Simulation summary

Crystal; Space group; Case; Theory; Remark; Total spin moment ms of the cell [Bohr magnetons]; Largest local spin magnetic moment μ_spin [Bohr magnetons]
W2Se3Te; P3m1; P substituting for Te, 11.1% P; LDA; doubtful; 0.001; 0.000